Formula & Case & Method & Remark & Result \\
\hline
(111) surface of silicon with one H atop every top-layer Si atom & etch step (*Si)SiCl3 + HCl(g) → *SiH + SiCl4(g) (HCl breaking the last Si-Si back bond; once the site has reacted with 2 HCl), lateral cell area of 1.15 nm² & transition-state theory on rev-vdW-DF2//r²SCAN+rVV10 & r2SCAN+rVV10 missed its lab check on barriers; a higher saddle may lie on the way; other bonds change too & log10 of the rate per vacant site in s⁻¹ for barrier crossing from the gas phase, 1 Torr and 25 °C -20.7; log10 of the rate per vacant site in s⁻¹ for barrier crossing from the gas phase, 1 Torr and 250 °C -10.5; log10 of the rate per vacant site in s⁻¹ for barrier crossing from the gas phase, 1 Torr and 600 °C -4.9; base-10 logarithm of the forward rate constant in s⁻¹ at 25 °C, with the adsorbed state as the initial state -14.5; base-10 logarithm of the forward rate constant in s⁻¹ at 250 °C, with the adsorbed state as the initial state -3.3 \\
α-cristobalite SiO2(101) with 4.9 single silanols per nm² & reaction O-AlCl2* + H2O → O-AlCl(OH)* + HCl (co-reactant's ligand exchange; following O-H* + AlCl3 → O-AlCl2* + HCl; the grafted Al is bonded to one O and one OH of the surface), 1.63 nm² cell & transition-state theory on ωB97M-V//r²SCAN+rVV10 & r2SCAN+rVV10 missed its lab check on barriers; a higher saddle may lie on the way; the products lie above the transition state & log₁₀ of the rate of crossing the barrier from the gas, per free site, in s⁻¹, at p = 1 Torr and T = 200 °C -1.0; log₁₀ of the rate of crossing the barrier from the gas, per free site, in s⁻¹, at p = 1 Torr and T = 300 °C -0.5; log₁₀ of the rate of crossing the barrier from the gas, per free site, in s⁻¹, at p = 1 Torr and T = 400 °C -0.2; base-10 logarithm of the rate constant (s⁻¹) at 100 °C, with the adsorbed state as the initial state -2.4; base-10 logarithm of the rate constant (s⁻¹) at 200 °C, with the adsorbed state as the initial state 0.8; base-10 logarithm of the rate constant (s⁻¹) at 300 °C, with the adsorbed state as the initial state 2.9 \\